{"compound": "hydroxylated (001) surface of anatase TiO2 with 4.7 terminal OH groups per nm²", "system": "surface O atom (bonded to H and Ti, and to In of the adsorbate; donating an H bond to O; level with the adsorbate-free surface's top heavy atom) beside the adsorbed product of the step O-H* + InMe3 → O-InMe2* + CH4, coverage = 0.78/nm2", "method": "r²SCAN+rVV10", "remark": "the real surface's full reconstruction is left out; the product may have lower forms", "r(O-H) [Å]": 1.01, "r(O-Ti) [Å]": 1.85, "length of the O-In bond to the adsorbed species [Å]": 2.29, "H···A contact length of the donated hydrogen bond (A = O) [Å]": 1.54}
{"compound": "OH⁻ attack on a Sn(OH)3-OSn(OH)3 cluster representing SnO2 with Sn–O bond rupture in aqueous medium", "system": "2 extra explicit H2O, [etchant] = 1 M, hydrolysis pathway", "method": "LC-ωPBE-D3(BJ)/SMD//B3LYP-D4", "remark": "this method missed its lab check; the metal has fewer neighbors than in many solids, so may react far more easily than its film; the metal may hold too few waters; ωB97M-V's barriers on metals are below measured ones; forms with a further bridge, which can be much lower, were left out", "maximum Gibbs energy rise from the reactants or any minimum to a later transition state at 25 °C [kJ mol⁻¹]": 47.7, "log10 of the per-bond transition state theory rate in s⁻¹ at 25 °C in 1 M etchant": 4.4}
{"compound": "pristine Ru(0001)", "system": "C atom (bonded to 2 F and C, and to Ru of the surface; C-F 1.35 to 1.48 Å, C-C 1.50 Å, C-surface Ru 2.10 Å) of intact adsorbed hexafluorobutadiene, coverage = 0.99/nm2", "method": "PBEsol ΔSCF on r²SCAN+rVV10 geometries", "remark": "not checked against measurements", "chemical shift of the carbon 1s binding energy relative to C with 2 F and one C as neighbours in C4F6 vapour after adding the work function of the surface without adsorbate [eV]": -3.54}
{"compound": "aqueous [Al(C5H8NO4)(OH)(H2O)4]⁺", "system": "octahedral, singlet, ligand bound by 1 carboxyl O, protonated at amine N; ligand, in any protonation state: L-glutamate", "method": "B3LYP-D4/C-PCM with no outer waters", "distance from the Al center to the coordinated carboxyl oxygen [Å]": 1.914, "bond distance between aluminum and the hydroxyl oxygen [Å]": 1.787, "shortest aluminum–water bond length [Å]": 1.934, "largest Al–O_w bond distance [Å]": 1.975}
{"compound": "decomposition of Si3H8* to SiH3SiH2* + SiH3* on the Si-terminated (10-11) facet of hexagonal-phase MoSi2", "method": "RPBE//rev-vdW-DF2", "remark": "not checked against measurements; a bond is so stretched that an adsorbate may be little more than its pieces", "ΔE_rxn (species adsorbed separately) [eV]": -0.76}
{"compound": "MoO2Cl2 adsorbed on bare Si(100), with buckled dimers (p(2×2))", "system": "coverage 0.85 per nm², intact", "method": "r²SCAN+rVV10", "remark": "at best metastable, as a reacted form is lower in r2SCAN+rVV10", "adsorbate-induced shift of the vacuum level [eV]": -0.01, "modulus of the adsorbate's Hirshfeld-projected spin magnetic moment [Bohr magnetons]": 1.92}
{"compound": "pristine Co(0001)", "system": "ordered monolayer of the thiol C11H24OS (R-SH → RS* + ½ H2, R = 11-hydroxyundecyl), areal density 5.44 nm⁻², 2-molecule supercell", "method": "r²SCAN+rVV10 on rev-vdW-DF2 geometries", "remark": "this kind of calculation missed its lab check; such changes were mostly too negative", "work function shift ΔΦ on coating [eV]": -2.02}
{"compound": "the reaction CH3CH(CH2)NC(CH3)NC(CH2)CH2* → CH3C(N)NC(CH2)CH2* + CH3CHCH2* on Cu(111)", "method": "harmonic transition-state theory on rev-vdW-DF2", "remark": "this method missed its lab check on barriers", "log10(k_1/s⁻¹), forward step, T = 200 °C": 0.4, "log10(k_1/s⁻¹), forward step, T = 300 °C": 2.8, "log10(k_1/s⁻¹), forward step, T = 400 °C": 4.4, "log10 of the reverse rate coefficient in s⁻¹ per surface site at 300 °C, for unit coverages of the reacting species": 5.0}
{"compound": "O interstitial in amorphous In-Ga-O (In:Ga = 1:1)", "system": "E_F = E_CBM, μ_O = ½E(O2), peroxide site, bond lengths at q = 0: O(1)–Ga 1.90 Å, O(1)–In 2.43 Å, O(2)–In 2.12 and 2.14 Å", "method": "DD-PBE0", "remark": "a learned potential made the glass; not checked against measurements, and a related check on crystals missed; a single hole may be bound too weakly; one site in one model", "formation energy of the defect in the -1 charge state [eV]": 0.33}
{"compound": "TaN", "space_group": "P-6m2, No. 187", "system": "vacancy-mediated migration of Ag, substituting for N, as a complex with a vacant N site", "method": "r2SCAN", "q_Bader(Ag) at the transition state [e]": -0.69, "m_Ag at the TS [Bohr magnetons]": 0.0, "saddle-point relaxation volume [Å3]": 18.7, "minimum Ag-N distance at the transition state [Å]": 2.10, "minimum Ag-Ta distance at the transition state [Å]": 2.37}
{"compound": "gaseous ReCl⁺", "system": "sextet, cation of: rhenium monochloride", "method": "ωB97X-D3(BJ)", "zero point energy (ZPE) [eV]": 0.029, "harmonic vibrational wavenumber [cm-1]": 465}
{"compound": "NiAl", "space_group": "Pm-3m", "method": "r2SCAN", "remark": "not checked against measurements", "area-normalized bulk ballistic conductance G_bal/A along [111] at 300 K [×10¹⁵ S/m²]": 1.08}
{"compound": "4H-SiC", "space_group": "P63mc", "system": "interstitial Ta, net spin 1 μB at charge +2 and 0 μB at charge +1", "method": "HSE06", "remark": "from an extrapolated curve; such barriers missed their lab check, and real ones can be far lower", "height of the crossing point above the initial-state minimum in the configuration coordinate diagram, hole capture at q = +1 [eV]": 1.63}
{"compound": "gas-phase dissociative electron attachment e⁻ + NbCl4(NHMe) → NbCl3(NHMe)⁻ + Cl", "method": "r²SCAN-D4//ωB97X-D3(BJ)", "remark": "not checked against measurements", "thermodynamic threshold (T = 0 K) [eV]": 1.69}
{"compound": "hydroxylated m-HfO2(-111) with terminal and bridging OH coverages of 2.3 and 2.3 nm⁻²", "system": "surface Hf atom (bonded to 6 O, and to Cl of the adsorbate; 1.5 Å below the adsorbate-free surface's top heavy atom; one of 2 alike) beside reacted SiCl2 (split into ClSi (on Hf and O) and Cl (on Hf)), coverage = 0.76/nm2", "method": "HSE06 ΔSCF on r²SCAN+rVV10 geometries", "remark": "its lab check passed, but had no case like this; its calibration, in a metal, may not carry over; other products may be lower; less sure for a transition metal in a compound", "E_B(Hf 4f7/2) (adsorbate-free surface E_vac = 0, calibrated to one experimental line) [eV]": 21.40}
{"compound": "polar orthorhombic (Pca21) ZrO2 with Pb on 9.38% of the cation sites and compensating vacancies on 4.69% of the O sites", "system": "stress-free, one quasi-random Zr29Pb3O61 cell, single domain, axis 1 the long one and 3 along the polarization as counted from fluorite", "method": "r2SCAN", "remark": "not checked against measurements", "elastic constant C11 [GPa]": 276, "elastic constant C22 [GPa]": 281, "elastic constant C33 [GPa]": 303, "elastic constant C23 [GPa]": 90, "elastic constant C13 [GPa]": 79, "elastic constant C12 [GPa]": 97}